{"formula": "(010)-oriented CdCuBS3 surface", "sg": "#9", "xc": "r²SCAN+rVV10", "surface energy γ [J/m²]": 0.7}
{"formula": "(101)-oriented perovskite calcium metastannate surface", "xc": "r²SCAN", "surface energy γ [J/m²]": 1.4}
{"formula": "BaMgNi2O6", "sg": "R-3", "case": "(2-1-16) surface, no spin", "xc": "r²SCAN", "surface energy γ [J/m²]": 1.0}
{"formula": "(100)-oriented hydrogen bromide surface", "sg": "#62", "xc": "r²SCAN+D4", "surface energy γ [J/m²]": 0.1}
{"formula": "Be7SnTe8", "sg": "P3m1", "case": "(11-22) surface", "xc": "PBEsol", "remark": "may be polar", "surface energy γ [J/m²]": 0.5}
{"formula": "(105)-oriented SnBe7Cu2Te10 surface", "sg": "#113", "xc": "r²SCAN", "surface energy γ [J/m²]": 0.4}
{"formula": "(100)-oriented W7Ti surface", "sg": "#123", "xc": "r²SCAN", "surface energy γ [J/m²]": 3.4}
{"formula": "Co2InP", "sg": "Pmmn", "case": "(012) surface, no spin", "xc": "PBEsol", "surface energy γ [J/m²]": 1.6}